Simulation summary

At the DFT (r2SCAN) level, AuO(OH) [P$\bar{1}$, No. 2] shows a hydrogen electric field gradient (V$_{zz}$) of 0.92 ×10²¹ V/m², an electric field gradient asymmetry η at the hydrogen nucleus of 0.21, a magnitude of the H quadrupole coupling constant of 0.064 MHz and a highest H NQR frequency of 0.051 MHz.

According to r²SCAN+rVV10, AuSn$_2$Bi [R3m, No. 160] has a gold electric field gradient (V$_{zz}$) of 7.09 ×10²¹ V/m², an electric field gradient asymmetry η at the gold nucleus of 0.00, a magnitude of the Au quadrupole coupling constant of 93.8 MHz and a highest Au NQR frequency of 46.9 MHz.

According to DFT (r2SCAN), IrPt$_2$Ga$_8$ [C2/m, No. 12] has an iridium electric field gradient (V$_{zz}$) of 18.4 ×10²¹ V/m², an electric field gradient asymmetry η at the iridium nucleus of 0.41, a magnitude of the Ir quadrupole coupling constant of 364 MHz, a highest Ir NQR frequency of 187 MHz, a platinum electric field gradient (V$_{zz}$) of 10.7 ×10²¹ V/m² and an electric field gradient asymmetry η at the platinum nucleus of 0.96.

At the DFT (r2SCAN) level, CaIr$_2$Al$_2$ [P4/mbm, No. 127] shows an iridium electric field gradient (V$_{zz}$) of -27.0 ×10²¹ V/m² and an electric field gradient asymmetry η at the iridium nucleus of 0.99.

According to DFT (r2SCAN), BaIr$_2$In$_2$ [I4/mmm, No. 139] has an iridium electric field gradient (V$_{zz}$) of 5.48 ×10²¹ V/m² and an electric field gradient asymmetry η at the iridium nucleus of 0.00.

According to DFT (r2SCAN), Mn$_6$Co$_5$Ir [Immm, No. 71] has an iridium electric field gradient (V$_{zz}$) of 2.01 ×10²¹ V/m², an electric field gradient asymmetry η at the iridium nucleus of 0.49, a magnitude of the Ir quadrupole coupling constant of 39.7 MHz and a highest Ir NQR frequency of 20.7 MHz.

According to DFT (r2SCAN), PdAuZn$_6$ [C2/m, No. 12] has a gold electric field gradient (V$_{zz}$) of -8.38 ×10²¹ V/m² and an electric field gradient asymmetry η at the gold nucleus of 0.93.

According to r²SCAN+rVV10, IrNa2KCl6 [R3, #146] has an iridium electric field gradient (V$_{zz}$) of 0.45 ×10²¹ V/m² and an electric field gradient asymmetry η at the iridium nucleus of 0.00.

According to DFT (r2SCAN), CrRh$_4$AuGa$_2$ [P4/mmm, No. 123] has a gold electric field gradient (V$_{zz}$) of -6.91 ×10²¹ V/m², an electric field gradient asymmetry η at the gold nucleus of 0.00, a magnitude of the Au quadrupole coupling constant of 91.4 MHz and a highest Au NQR frequency of 45.7 MHz.

At the DFT (r2SCAN) level, Hf3Ir2Si3 [Cmcm] shows an iridium electric field gradient (V$_{zz}$) of -6.56 ×10²¹ V/m², an electric field gradient asymmetry η at the iridium nucleus of 0.95, a magnitude of the Ir quadrupole coupling constant of 129 MHz and a highest Ir NQR frequency of 73.8 MHz.

According to DFT (r2SCAN), HfTi2Pd2 [I4/mmm] has a hafnium electric field gradient (V$_{zz}$) of -9.87 ×10²¹ V/m², an electric field gradient asymmetry η at the hafnium nucleus of 0.00, a magnitude of the Hf quadrupole coupling constant of 805 MHz, a highest Hf NQR frequency of 172 MHz, a titanium electric field gradient (V$_{zz}$) of 2.12 ×10²¹ V/m² and an electric field gradient asymmetry η at the titanium nucleus of 0.00.

At the DFT (r2SCAN) level, HgRhF$_6$ [R$\bar{3}$, No. 148] shows a mercury electric field gradient (V$_{zz}$) of -1.68 ×10²¹ V/m², an electric field gradient asymmetry η at the mercury nucleus of 0.02, a magnitude of the Hg quadrupole coupling constant of 15.7 MHz and a highest Hg NQR frequency of 7.85 MHz.

According to DFT (r2SCAN), La$_8$S [P$\bar{6}$2m, No. 189] has a sulfur electric field gradient (V$_{zz}$) of -2.08 ×10²¹ V/m², a magnitude of the S quadrupole coupling constant of 3.49 MHz and a highest S NQR frequency of 1.74 MHz.

At the r²SCAN+rVV10 level, Cs2IrBrCl5 [I4mm] shows a cesium electric field gradient (V$_{zz}$) of 1.66 ×10²¹ V/m², an electric field gradient asymmetry η at the cesium nucleus of 0.68, a magnitude of the Cs quadrupole coupling constant of 0.137 MHz, a highest Cs NQR frequency of 0.028 MHz, an iridium electric field gradient (V$_{zz}$) of 34.5 ×10²¹ V/m² and an electric field gradient asymmetry η at the iridium nucleus of 0.40.

According to DFT (r2SCAN), WIrB$_4$ [P$\bar{6}$m2, No. 187] has an iridium electric field gradient (V$_{zz}$) of -19.3 ×10²¹ V/m², an electric field gradient asymmetry η at the iridium nucleus of 0.00, a magnitude of the Ir quadrupole coupling constant of 380 MHz and a highest Ir NQR frequency of 190 MHz.

According to DFT (r2SCAN), Ni$_2$PtGe [I4/mcm, No. 140] has a platinum electric field gradient (V$_{zz}$) of -21.1 ×10²¹ V/m² and an electric field gradient asymmetry η at the platinum nucleus of 0.00.

According to DFT (r2SCAN), La$_3$NiPt$_2$Zn$_3$ [P$\bar{6}$2m, No. 189] has a lanthanum electric field gradient (V$_{zz}$) of -4.66 ×10²¹ V/m², a platinum electric field gradient (V$_{zz}$) of 25.9 ×10²¹ V/m² and an electric field gradient asymmetry η at the platinum nucleus of 0.00.

At the DFT (r2SCAN) level, YAu$_2$ZnAl$_2$ [P$\bar{3}$m1, No. 164] shows a gold electric field gradient (V$_{zz}$) of 11.2 ×10²¹ V/m², an electric field gradient asymmetry η at the gold nucleus of 0.00, a magnitude of the Au quadrupole coupling constant of 148 MHz and a highest Au NQR frequency of 74.0 MHz.

According to DFT (r2SCAN), LuPt$_2$Si$_2$ [I4/mmm, No. 139] has a silicon electric field gradient (V$_{zz}$) of -0.51 ×10²¹ V/m².

According to DFT (r2SCAN), TiAuGa$_2$ [P4/mmm, No. 123] has a gold electric field gradient (V$_{zz}$) of 18.5 ×10²¹ V/m² and an electric field gradient asymmetry η at the gold nucleus of 0.00.

According to DFT (r2SCAN), Ba$_8$Pt$_4$Au [Cm, No. 8] has a gold electric field gradient (V$_{zz}$) of -4.90 ×10²¹ V/m², an electric field gradient asymmetry η at the gold nucleus of 0.57, a magnitude of the Au quadrupole coupling constant of 64.8 MHz and a highest Au NQR frequency of 34.1 MHz.

According to r²SCAN+rVV10, MnAuTe$_2$ [R$\bar{3}$m, No. 166] has a gold electric field gradient (V$_{zz}$) of -41.0 ×10²¹ V/m², an electric field gradient asymmetry η at the gold nucleus of 0.00, a magnitude of the Au quadrupole coupling constant of 543 MHz and a highest Au NQR frequency of 271 MHz.

At the DFT (r2SCAN) level, SrPdAu$_4$In [I$\bar{4}$m2, No. 119] shows a gold electric field gradient (V$_{zz}$) of -18.3 ×10²¹ V/m² and an electric field gradient asymmetry η at the gold nucleus of 0.70.

According to DFT (r2SCAN), HfVPt6 [P4/mmm] has a hafnium electric field gradient (V$_{zz}$) of -0.92 ×10²¹ V/m², a magnitude of the Hf quadrupole coupling constant of 75.0 MHz and a highest Hf NQR frequency of 16.1 MHz.

According to DFT (r2SCAN), Sc$_2$PtAl [Pmm2, No. 25] has a platinum electric field gradient (V$_{zz}$) of 19.4 ×10²¹ V/m² and an electric field gradient asymmetry η at the platinum nucleus of 0.48.

At the DFT (r2SCAN) level, AuTa3N [Cmcm, #63] shows a gold electric field gradient (V$_{zz}$) of 32.9 ×10²¹ V/m², an electric field gradient asymmetry η at the gold nucleus of 0.28, a magnitude of the Au quadrupole coupling constant of 435 MHz and a highest Au NQR frequency of 220 MHz.

At the DFT (r2SCAN) level, Y$_2$Ir$_2$Sn [Immm, No. 71] shows an iridium electric field gradient (V$_{zz}$) of 23.2 ×10²¹ V/m², an electric field gradient asymmetry η at the iridium nucleus of 0.83, a magnitude of the Ir quadrupole coupling constant of 458 MHz and a highest Ir NQR frequency of 254 MHz.

According to DFT (r2SCAN), BaY2Mg9 [R-3m] has an yttrium electric field gradient (V$_{zz}$) of 1.41 ×10²¹ V/m² and an electric field gradient asymmetry η at the yttrium nucleus of 0.00.

At the DFT (r2SCAN) level, LaPtGe3 [P2/m] shows a platinum electric field gradient (V$_{zz}$) of -11.6 ×10²¹ V/m² and an electric field gradient asymmetry η at the platinum nucleus of 0.05.

According to DFT (r2SCAN), ordered YTiGe$_{0.5}$Si$_{0.5}$ [P4mm, No. 99] has a titanium electric field gradient (V$_{zz}$) of -0.65 ×10²¹ V/m², an electric field gradient asymmetry η at the titanium nucleus of 0.84, a magnitude of the Ti quadrupole coupling constant of 3.89 MHz, a highest Ti NQR frequency of 0.770 MHz, a germanium electric field gradient (V$_{zz}$) of 1.96 ×10²¹ V/m² and an electric field gradient asymmetry η at the germanium nucleus of 0.00.

According to DFT (r2SCAN), AuSb$_2$P [Cm, No. 8] has a gold electric field gradient (V$_{zz}$) of 13.3 ×10²¹ V/m², an electric field gradient asymmetry η at the gold nucleus of 0.94, a magnitude of the Au quadrupole coupling constant of 176 MHz and a highest Au NQR frequency of 100 MHz.

At the DFT (r2SCAN) level, Y$_3$IrC$_4$ [Immm, No. 71] shows an iridium electric field gradient (V$_{zz}$) of 16.3 ×10²¹ V/m², an electric field gradient asymmetry η at the iridium nucleus of 0.57, a magnitude of the Ir quadrupole coupling constant of 321 MHz and a highest Ir NQR frequency of 169 MHz.